First-principles data

Within HSE06, BeCu₂GeS₄ in I-42m, tetragonal (with the lattice vectors of BeCu₂SiS₄) is found to have a calculated band-gap energy of 1.78 eV.
Within rVV10, tetraarsenic triselenide in R-3m, rhombohedral is found to have an atomic volume of 24.0 A^3/atom.
K₂Li₂S₄Th in C2/m, monoclinic was studied in HSE06, where its calculated band-gap energy equals 3.50 eV.
Within r²SCAN, AlKSeTe in I2₁2₁2₁, orthorhombic is found to have a ρ of 3.461 g/cm^3, a mean nearest-neighbor separation of 2.688 Å, a unit cell dimension a of 7.302 Å, a unit-cell parameter b of 7.627 Å, a length of lattice vector c of 9.394 Å and a K-site bond length averaged over the 4 nearest neighbours of 3.378 Å.
Within PBEsol, Al₄AsP₂Sb in P3m1, trigonal is found to have an atomic volume of 23.0 A^3/atom.
Within r²SCAN, B₄Ca₂Co₄NO in Cmmm, orthorhombic (uniaxial strain ε = +2.4% along [100]) is found to have a largest O–ligand distance in the first coordination shell of 1.559 Å and a mean lateral strain ε_lat of -0.493 %.
AlPt₂ in Fm-3m, cubic was studied in HSE12s, where its calculated band-gap energy equals 0.00 eV.
Within PBEsol, MnFeZn4 in P4/mmm (-0.8% uniaxial strain along [100]) (remark: without LO-TO splitting) is found to have a highest optical phonon frequency at Γ of 253 cm⁻¹.
Ba₂NiO₆Pd in P-3m1, trigonal was studied in PET-OMAD-S (machine-learned potential), where its maximum zone-centre phonon frequency ω_max of the modelled cell equals 608.9 cm⁻¹.
SeSnTe in P-3m1, trigonal was studied in rVV10 (remark: without LO-TO splitting), where its highest optical phonon frequency at Γ equals 155 cm⁻¹.
Within HSE06, Hf2N2Te in Immm is found to have a calculated band-gap energy of 1.45 eV.
Ga₂Mg₃Rh in Immm, orthorhombic was studied in MACE-MPA-0 (machine-learned potential) (remark: doubtful: it relaxed to a cell whose proportions differ from the given one's by over 8%), where its bulk elastic modulus equals 67 GPa.
Cs₂PtS₂ in Immm, orthorhombic was studied in HSE12s+SOC, where its atomic volume equals 29.1 A^3/atom.
Al₃GaSeTe₅ in Pm, monoclinic was studied in r2SCAN+rVV10, where its calculated band-gap energy equals 0.21 eV.
CdPbSSe in P3m1, trigonal was studied in r2SCAN+rVV10, where its atomic volume equals 30.9 A^3/atom.
Within PET-OMat-S+D3(BJ) (machine-learned potential), CdMgSe₄Zn₂ in P3m1, trigonal is found to have a single-crystal elastic constant C44 of 16.38 GPa, a Poisson's ratio (Hill) of 0.342, a polycrystalline longitudinal elastic wave velocity vl of 4.062 km s⁻¹, a polycrystalline transverse sound velocity of 1.990 km s⁻¹ and an elastic Debye temperature θD of 227.7 K.
Within MVS, Mg₂O₅Zn₃ in I-4m2, tetragonal (at a pressure of 3 GPa) is found to have a calculated band-gap energy of 2.18 eV. When Zn0.6Mg0.4O (alloy, wurtzite, P63mc) is measured, the optical gap is 4.35 eV (film, 298 K, approximate, excitonic absorption edge, barrier layers, optical transmittance).
Ti2Al in P63/mmc was studied in r²SCAN, where its heat of formation equals -0.35 eV per atom.
CoInIrLu in F-43m, cubic was studied in OFR2, where its D(E) averaged from about 0.2 eV below to about 0.2 eV above EF equals 0.429 states/eV per atom and its mean Fermi velocity ⟨vF⟩ equals 2.919 10⁵ m/s.
Pd₂ScSi₂ in I4/mmm, tetragonal was studied in WC, where its D(E) averaged from about 0.2 eV below to about 0.2 eV above EF equals 0.568 states/eV per atom.
Within r²SCAN, AlCr₆Si in P4/mmm, tetragonal (remark: doubtful) is found to have a heat of formation of -0.09 eV per atom.
BaGeMgSe₄ in P4/nbm, tetragonal was studied in PBEsol, where its electron effective mass m* equals 0.44 mₑ.
FO₄Rb₃ in I4/mmm, tetragonal was studied in HSE06 (remark: without LO-TO splitting), where its highest optical phonon frequency at Γ equals 1277 cm⁻¹.
Within PBEsol, AlGaN₂ in Pmm2, orthorhombic is found to have an atomic volume of 10.9 A^3/atom.
Ti2CoRuPt2Al2 in C222 was studied in HSE06, where its D(E) averaged from about 0.4 eV below to about 0.4 eV above EF equals 0.213 states/eV per atom, its near-EF spin polarization equals 16.13 %, its modulus of rigidity (Hill average) equals 105.9 GPa, its VRH Young's modulus equals 270.9 GPa, its maximum zone-centre phonon frequency ω_max of the modelled cell equals 380.6 cm⁻¹ and its largest local spin magnetic moment μ_spin equals 1.871 μB.
OTe₃Zn₄ in P-43m, cubic ((001)-plane biaxial strain: -1.5%) was studied in r²SCAN, where its lowest optical-branch frequency at the BZ center (negative for an imaginary mode) equals 62.29 cm⁻¹.
AlIn₅N₆ in P3m1, trigonal was studied in r²SCAN, where its lowest optical-branch frequency at the BZ center (negative for an imaginary mode) equals 50.67 cm⁻¹.
K2AsOF5 in I4mm was studied in MS-PBEl, where its electron effective mass m* equals 0.97 mₑ.
Within PBEsol, AlB4N5 in R3m is found to have an atomic volume of 6.7 A^3/atom.
Within PBEsol, BaBr₃H₃O₃Sr₂ in R3, rhombohedral is found to have a heat of formation of -2.10 eV per atom.
CsPbBr3 in Cmcm (+3.6% biaxial strain in the (010) plane) was studied in r²SCAN (remark: without LO-TO splitting), where its highest optical phonon frequency at Γ equals 132 cm⁻¹.
At₄La₂Se₃TeY₂ in Cm, monoclinic was studied in rev-vdW-DF2, where its hole effective mass mh* harmonically averaged over directions equals 0.535 mₑ and its enthalpy of mixing ΔH_mix from the Cm end members La₄TeSe₃At₄ and Y₄TeSe₃At₄ equals 11.76 meV per atom.